Task: estimate the r2SCAN result for the potassium scandium neptunium oxide K₂Sc₂NpO₆ in C2/m, no. 12.
Answer: m_e* 5.80 mₑ

Q: What does r2SCAN give for MgCrON in P4/mmm, no. 123?
A: The Cr–N nearest-neighbor distance is 2.03 Å and the Mg–O nearest-neighbor distance is 2.03 Å.

Task: estimate the r2SCAN result for V4AlC3 MAX phase in P63/mmc.
Answer: Drude plasma frequency 2.52 eV, root mean square (RMS) electron velocity on the Fermi surface 2.55 ×10⁵ m/s, ρ_0λ product 21.8 ×10⁻¹⁶ Ω m², min. plasma freq. 1.56 eV, maximum plasma frequency 2.88 eV and resistivity–mean free path product along the best axis 17.3 ×10⁻¹⁶ Ω m²

Task: estimate the r2SCAN result for the copper scandium selenide Cu₂ScSe₃ in C2/m, no. 12.
Answer: number of electrons in occupied 3d states per Cu atom 9.7, barycentre of the filled part of the Cu 3d band referenced to the Fermi energy -2.34 eV, number of electrons in occupied 3d states per Sc atom 1.7, number of electrons in occupied 4p states per Se atom 4.7 and barycentre of the filled part of the Se 4p band referenced to the Fermi energy -2.89 eV

Q: What does r2SCAN give for SrCaAu2 in P4/mmm?
A: The unscreened intraband plasma energy is 6.03 eV, the lowest plasmon energy is 10.77 eV, the Q_LSP (−ε′/ε″) at 633 nm is 1.0, the fraction of incident sunlight absorbed by an opaque specimen is 35 %, the luminous transmittance of a 10 nm thick film is 64 % and the hyperbolic window width is 0.00 eV.

Q: What does r2SCAN give for intermetallic V₂RuIr₅ in Amm2, no. 38?
A: The 3d-projected local density of states at the Fermi level per eV per vanadium atom is 0.37, the 4d-projected local density of states at the Fermi level per eV per ruthenium atom is 0.65 and the 5d-projected local density of states at the Fermi level per eV per iridium atom is 0.39.

Q: What does HSE06 give for RbLaGeSe₄ in P2₁, no. 4?
A: The theoretical minimum direct energy gap is 2.63 eV and the theoretical E_g^SOC is 2.47 eV.

Q: What does r2SCAN give for the indium gallium oxide In₃GaO₆ in Cmc2₁, no. 36?
A: The m_e* is 0.20 mₑ.